WC gives WVO₅ (No. 31) (remark: doubtful: it includes the strain energy of another functional's geometry) a ΔHf of -2.21 eV atom⁻¹.
DFT-r2SCAN gives ZnMgO₂ (No. 65) (initial space group Cmmm, variant 1) (remark: doubtful: it includes the strain energy of another functional's geometry) a ΔHf of -2.26 eV atom⁻¹.
MACE-MPA-0 (machine-learned potential) predicts that Sn₄Se₃S (No. 221) has a ΔHf of -0.42 eV atom⁻¹.
DFT-PBE gives CuSc₂SiN₄ (No. 187) (remark: doubtful: it includes the strain energy of another functional's geometry) a ΔHf of -0.68 eV atom⁻¹.
DFT-PBE gives CuLa₂Si (No. 123) a ΔHf of -0.34 eV atom⁻¹.
PBE+U predicts that NiCoNaF₆ (No. 102) has a ΔHf of -2.44 eV atom⁻¹.
DFT-r2SCAN predicts that In₃Ag₄Au (No. 187) has a ΔHf of 0.04 eV atom⁻¹.
PET-OMat-S (machine-learned potential) predicts that Ta4OsFe2Ir (R-3m) has a ΔHf of -0.27 eV atom⁻¹.
rSCAN predicts that Al₃In₂As₅ (No. 160) (remark: doubtful: it includes the strain energy of another functional's geometry) has a ΔHf of -0.51 eV atom⁻¹.
SevenNet-l3i5 (machine-learned potential) predicts that monoclinic lithium metatitanate has a ΔHf of -2.64 eV atom⁻¹. Measurements on it find a formation enthalpy of -2.8859 eV/atom (298.15 K).
DFT-r2SCAN predicts that SnHfSr₂O₆ (No. 87) has a ΔHf of -3.08 eV atom⁻¹.
SevenNet-0 (machine-learned potential) gives Ta₅As₆ (No. 193) a ΔHf of -0.42 eV atom⁻¹.
PET-OMAD-S+D3(BJ) (machine-learned potential) gives ZrSnS4 (P2/m) a ΔHf of -1.08 eV atom⁻¹.
DFT (LDA) predicts that GaRu₂ (No. 194) (remark: doubtful: it includes the strain energy of another functional's geometry) has a ΔHf of 0.10 eV atom⁻¹.
PET-OMAD-S (machine-learned potential) predicts that VTi2C2N (P-3m1) has a ΔHf of -1.19 eV atom⁻¹.
DFT-PBE predicts that InHgEu₂ (No. 225) has a ΔHf of -0.53 eV atom⁻¹.